[r2SCAN+rVV10] CaMg2Sb2(0001) deposited on Ag2ZnSnS4(001): work of separation = 0.97 J/m², shortest distance across = 2.48 Å, interface dipole = -0.69 eV
[r2SCAN+rVV10] PdGa(110) deposited on Ti3AlN(110): work of separation = 4.28 J/m², shortest distance across = 2.52 Å, contact potential = 1.33 eV
[r2SCAN+rVV10] I4/mmm MoSi2(101) on Pbcn W2C(101): work of separation = 3.84 J/m², shortest distance across = 1.97 Å, contact potential = 0.56 eV
[r2SCAN+rVV10] 4H-structured SiC(11−20) covered by CoAl(110) (remark: this method failed its lab check): work of separation = 3.03 J/m², work of adhesion (at most twice the metal's surface energy) = 3.03 J/m², contact angle = 82 degrees
[r2SCAN+rVV10] Ag2O(110) deposited on Ag2SiO3(001): work of separation = 1.54 J/m², shortest distance across = 2.22 Å, interface dipole = -0.07 eV
[r2SCAN+rVV10] C54-structured TiSi2(111) covered by Pd(111) (remark: this method failed its lab check): work of separation = 4.06 J/m², work of adhesion (at most twice the metal's surface energy) = 3.78 J/m², contact angle = 0 degrees
[r2SCAN+rVV10] bilayer of CuAlP2Se6 (remark: this method failed a lab check: work of separation): work of separation = 0.283 J/m²
[r2SCAN+rVV10] TiO2-terminated SrTiO3(001) covered by Cu3Au(111) (remark: this method failed a lab check: a work of adhesion's change between two substrates): work of separation = 1.05 J/m², work of adhesion (at most twice the metal's surface energy) = 1.05 J/m², contact angle = 111 degrees
[r2SCAN+rVV10] Rb2CaH4(001) deposited on CuFeO2(01-12): work of separation = 0.59 J/m², shortest distance across = 1.84 Å, interface dipole = -2.79 eV
[r2SCAN+rVV10] PdCoO2(0001) deposited on AgInO2(01-12) (remark: this method failed a lab check: work of separation): work of separation = 2.42 J/m²
[r2SCAN+rVV10] Nb5B6(010) deposited on La2GeI2(0001) (remark: this method failed a lab check: work of separation): work of separation = 0.97 J/m²
[r2SCAN+rVV10] P63/mmc Tc(10-10) on F-43m ZnTe(110) (remark: this method failed a lab check: work of separation): work of separation = 1.83 J/m²
[r2SCAN+rVV10] KMgF3(110) covered by Ir(111) (remark: this method failed a lab check: a work of adhesion's change between two substrates): work of separation = 0.52 J/m², work of adhesion (at most twice the metal's surface energy) = 0.52 J/m², contact angle = 145 degrees
[r2SCAN+rVV10] Nb3Si2(110) deposited on GaAs(110) (remark: this method failed a lab check: work of separation): work of separation = 2.57 J/m²
[r2SCAN+rVV10] BaZnOS(010) deposited on HgI2(001): work of separation = 0.19 J/m², shortest distance across = 3.34 Å, interface dipole = 0.27 eV
[r2SCAN+rVV10] cubic CdS(110) deposited on InGaP2(100) [zincblende (110)], coincidence cell 3: work of separation = 0.70 J/m², shortest distance across = 2.14 Å, interface dipole = 0.10 eV